First-principles data

Ta3TiVN5 in P3m1; hybrid DFT (HSE06); E_f -1.29 eV atom⁻¹
Y2Sc2Si2N in I4/mmm; DFT (r2SCAN); E_f -1.25 eV atom⁻¹
In4AlSb2P3 in No. 8; DFT (r2SCAN); E_f -0.33 eV atom⁻¹
Ti4C2AsSe in No. 187; PET-MAD-S 1.6 (machine-learned potential); E_f -1.17 eV atom⁻¹
Na5Li3S4 in Pm; MACE-MPA-0+D3(BJ) (machine-learned potential); E_f -1.26 eV atom⁻¹
Cu2HgPbS2Se2 in No. 42; DFT (LDA) (remark: doubtful: it includes the strain energy of another functional's geometry); E_f -0.22 eV atom⁻¹
ZrNb2Si2C5 in No. 156; r2SCAN+D3(BJ)-ATM; E_f -0.10 eV atom⁻¹
Mn3Co4Ge in No. 139; DFT (r2SCAN); E_f -0.22 eV atom⁻¹
La2Zn3InAl4 in No. 38; hybrid DFT (HSE06); E_f -0.48 eV atom⁻¹
Sr2Zn3HgAl4 in Amm2; hybrid DFT (HSE06); E_f -0.30 eV atom⁻¹
L12 Co3Pt; RPA@PBEsol (remark: doubtful: it includes the strain energy of another functional's geometry); E_f -0.12 eV atom⁻¹
B2Al2PSb2As in C2; SCAN (remark: doubtful: it includes the strain energy of another functional's geometry); E_f 0.04 eV atom⁻¹
Na2AgAuS2 in No. 187; DFT (r2SCAN); E_f -0.67 eV atom⁻¹
LaNi2Al3 in P6/mmm; rMS-RPBEl; E_f -0.58 eV atom⁻¹
TiMo3Si2C6 in P3m1; DFT (LDA) (remark: doubtful: it includes the strain energy of another functional's geometry); E_f 0.24 eV atom⁻¹
antiperovskite Mn3PtN in Pm-3m; DFT (PBEsol) (remark: not the ground state); E_f -0.31 eV atom⁻¹
Zr4S3Se2Te3 in No. 156; SCAN+rVV10; E_f -1.25 eV atom⁻¹
TiWAu in No. 164; DFT (r2SCAN); E_f -0.06 eV atom⁻¹
TiIr5P in No. 123; TPSS (remark: doubtful: it includes the strain energy of another functional's geometry); E_f -0.55 eV atom⁻¹
CaAlIn5 in No. 123; rSCAN (remark: doubtful: it includes the strain energy of another functional's geometry); E_f -0.20 eV atom⁻¹
PbSi3C3Sn in No. 6; DFT (r2SCAN); E_f 0.49 eV atom⁻¹
Zn5STe4 in No. 160; SCAN (remark: doubtful: it includes the strain energy of another functional's geometry); E_f -0.52 eV atom⁻¹
Y2AlInI8 in No. 2; DFT (LDA); E_f -1.38 eV atom⁻¹
Cs2HgBr in No. 63; r2SCAN+SOC; E_f -1.18 eV atom⁻¹